Au₃Ni (P6₃/mmc) / PBEsol+DMFT / largest lasting moment of a d shell in the paramagnet: 0.565 μB / largest instantaneous moment of a d shell: 1.016 μB / mass enhancement of the quasiparticles: 2.736
CoNi₂Al (R3̄m), constrained to the CoNi₂Cu lattice / PBEsol+DMFT / largest lasting moment of a d shell in the paramagnet: 0.972 μB / largest instantaneous moment of a d shell: 1.665 μB / mass enhancement of the quasiparticles: 2.293
NiAs-type NbS (P6₃/mmc), uniaxial strain ∥ [11̄00]: +2% / PBEsol+DMFT / largest lasting moment of a d shell in the paramagnet: 0.123 μB / largest instantaneous moment of a d shell: 1.695 μB / mass enhancement of the quasiparticles: 1.129
TiNiAl₄ (Amm2) / PBEsol+DMFT / largest lasting moment of a d shell in the paramagnet: 0.164 μB / largest instantaneous moment of a d shell: 1.653 μB / mass enhancement of the quasiparticles: 1.153